With DFT (PBEsol), we obtain for LaRhGa (#38) an average volume per atom of 21.8 Å3/atom. Calculations on YLuO3 (#62) (+3% isotropic strain within the (001) plane) with PET-OMAD-S+D3(BJ) (machine-learned potential) yield a total energy per atom referenced to zero strain of 16.34 meV per atom and an avg. in-plane stress (+ = tension) of 6.276 GPa. Calculations on VIr2Zn (#123) with hybrid DFT (HSE06) yield a mean density of states in a window of roughly ±0.2 eV centred on EF of 0.476 states/eV per atom, an avg. Fermi velocity vF of 6.142 10⁵ m/s, an arithmetic mean of the Voigt and Reuss shear moduli of 98.27 GPa, a Young's modulus (Voigt–Reuss–Hill average) of 258.2 GPa, an elastic modulus C11 of 382.8 GPa and an elastic modulus C12 of 135.8 GPa. Calculations on Cd2SSe (I-42d) with Stillinger-Weber (force field) yield an average volume per atom of 26.2 Å3/atom. With M11, we obtain for SrCaCdAsSb (#36) (uniaxial strain ε = +1% along [100]) a calculated direct gap Eg,dir of 5.316 eV. Calculations on CuC2N3 (Cmcm) (+2% biaxial strain in the (010) plane) with DFT (LDA) (remark: doubtful: it relaxed to a cell whose proportions differ from the given one's by over 8%) yield a total energy per atom referenced to zero strain of 1.844 meV per atom and an avg. in-plane stress (+ = tension) of 1.351 GPa. Calculations on Li2MgZnAs2 (#115) with LMBJ yield an average electron effective mass of 0.74 m_e. Calculations on CuAu2Zn3 (P4/mmm) with DFT (r2SCAN) (remark: without LO-TO splitting) yield a highest-frequency Γ mode without LO–TO splitting of 187 1/cm. With vdW-DF2, we obtain for V2AgPd5 (#139) (remark: not the ground state) a heat of formation of -0.09 eV per atom. With r²SCAN+D3(BJ), we obtain for RbInC2O6 (#148) (remark: doubtful) an average electron effective mass of 0.86 m_e. With DFT (r2SCAN), we obtain for InLuZn (#189) (remark: without LO-TO splitting) a highest-frequency Γ mode without LO–TO splitting of 192 1/cm. Calculations on Rb2NaCaF6 (#225) with DFT (r2SCAN) yield a heat of formation of -2.97 eV per atom.